DFT results

formula, space group, case, functional, result
GaAlP2, R3m, on the lattice of GaAlAs2, DFT (PBE), average nearest-neighbor distance ⟨d_NN⟩ 2.481 Å; average distance from the P site to its 4 nearest neighbors 2.484 Å
Al1 P1 Se4, I222, on the lattice of AlPS4, PBE+D3(BJ), average nearest-neighbor distance ⟨d_NN⟩ 2.255 Å; average distance from the Se site to its 2 nearest neighbors 2.305 Å
F3 Na1 Zn1, Pnma, "+3% biaxial strain in the (001) plane, other dimensions held", r2SCAN meta-GGA, average nearest-neighbor distance ⟨d_NN⟩ 2.102 Å; d_min(Na–first shell) 2.313 Å; longest Na bond length in the first coordination shell 2.831 Å
Ga1 In1 S1 Se1, -, "freestanding sheet, -1% uniaxial strain along a shortest lattice vector", DFT (PBE), average nearest-neighbor distance ⟨d_NN⟩ 2.524 Å; thickness between the outermost atoms 5.060 Å; d_min(Ga–first shell) 2.429 Å; longest Ga bond length in the first coordination shell 2.643 Å; resulting in-plane strain in the transverse direction 0.260 %